{"compound": "VO", "space_group": "Pmmn", "system": "double counting: following, kelvin: 600", "method": "r²SCAN+DMFT at 600 K, paramagnetic", "paramagnetic DMFT band gap [eV]": 2.5, "maximum persistent local moment μ_loc (one Cartesian component, paramagnetic DMFT) [μ_B]": 2.86, "maximum root-mean-square z component of the instantaneous local moment in DMFT [μ_B]": 2.94}
{"compound": "Cd4OS3", "space_group": "P-43m", "method": "a model fitted to full electron-phonon transport (PBEsol, on bands fitted to HSE06's)", "n-type PF_max (averaged over directions, model fitted to full electron-phonon matrix elements) [μW/(cm K²)]": 5.2}
{"compound": "LiTi3N4", "space_group": "Cmmm", "method": "r2SCAN", "shear modulus of elasticity [GPa]": 192, "tensile modulus [GPa]": 457}
{"compound": "CaZr4O9", "space_group": "C2/m", "method": "r2SCAN", "shear modulus of elasticity [GPa]": 58, "tensile modulus [GPa]": 156}
{"compound": "3R-CaSi2", "space_group": "R-3m", "method": "r2SCAN", "ρ_ph(300 K) along the most conductive axis [uOhm cm]": 31.87}
{"compound": "SrWN3", "space_group": "P2_1/c", "method": "a fit to the RPA's screening (on r²SCAN's bands)", "reciprocal screening length [Å⁻¹]": 1.31}
{"compound": "Sr2ZnO3", "space_group": "C2/c", "method": "HSE06", "HSE06 BTE lattice thermal conductivity κ_L in the best-conducting direction at 300 K [W/mK]": 2.15}
{"compound": "Mo2SbAs3O12", "space_group": "Pm", "method": "r2SCAN", "density [g/cc]": 4.81, "energy relative to competing phases [meV per atom]": 27, "E_coh [eV/atom]": 4.77}
{"compound": "AgMgGaSe3", "space_group": "Cm", "method": "r²SCAN+rVV10 with independent particles and HSE06's gap, where absorption reaches 1 per μm", "remark": "by direct transitions alone, 0.19 eV above the indirect gap", "absorption onset (α = 1 μm⁻¹) [eV]": 1.48}
{"compound": "Sr4MnTi3O12", "space_group": "R-3m", "system": "temperature: 300, grain: 50", "method": "HSE06", "four-phonon scattering fraction for heat-carrying phonons at 300 K (BTE, HSE06) [%]": 18.7, "phonon mean free path at 50% cumulative lattice thermal conductivity at 300 K (BTE, HSE06) [nm]": 2.7, "κ_L/κ_L,bulk for a grain size of 50 nm (HSE06, 300 K) [%]": 90.6}
{"compound": "Pb2OSe", "space_group": "Pmmn", "method": "r2SCAN", "density [g/cc]": 8.01, "E_coh [eV/atom]": 3.64}
{"compound": "Ta5Ga2As", "space_group": "I4/mcm", "method": "r²SCAN+rVV10", "net spin moment [Bohr magnetons per atom]": 0.0}
{"compound": "ZnSnSbP", "space_group": "Cc", "method": "r²SCAN's bands fitted to HSE06's (with spin-orbit coupling)", "HSE06 band gap of the underlying bands, including spin–orbit coupling [eV]": 0.91}
{"compound": "Ag2CdSnTe3S", "space_group": "Cm", "system": "(010) surface plane", "method": "r²SCAN+rVV10", "remark": "perhaps lowered by a distortion", "γ_surf [J/m²]": 0.5}
{"compound": "1T-SiTe2", "space_group": "P-3m1", "method": "vdW-DF3-opt2", "cell volume per atom [A^3/atom]": 27}
{"compound": "Ti5O2", "space_group": "C2/c", "system": "(22-1) surface plane", "method": "r2SCAN", "WF [eV]": 3.9}